Calculated properties

Q: What does r2SCAN give for a 2D sheet of HfSSe (with the lattice vectors of PtSSe)?
A: The ionization potential (IP) is 5.88 eV.

Q: What does PBE give for a 2D sheet of O₂Sn?
A: The ionization potential (IP) is 8.73 eV.

Task: estimate the r2SCAN result for a 2D sheet of PbSe (uniaxial ΔL/L0 = +1% along the in-plane direction orthogonal to a shortest lattice vector).
Answer: ionization potential (IP) 4.60 eV

Task: estimate the revPBE result for a sheet of Sn2GeMgO4 (remark: doubtful).
Answer: ionization potential (IP) 4.49 eV

Q: What does r2SCAN give for a 2D sheet of InNb₂S₄ScSe₄ (+4% in-plane biaxial strain) (remark: doubtful)?
A: The ionization potential (IP) is 5.96 eV.

Task: estimate the TPSS result for a 2D sheet of As₄BrClI₂Se₄ (uniaxial ε = +0.75% along the shortest lattice translation).
Answer: ionization potential (IP) 5.38 eV

Task: estimate the PBEsol result for a 2D sheet of NaSbSeTe.
Answer: ionization potential (IP) 4.75 eV

Task: estimate the r²SCAN+rVV10 result for a 2D sheet of Bi₅SbTe₉ (+0.5% in-plane biaxial strain).
Answer: ionization potential (IP) 5.45 eV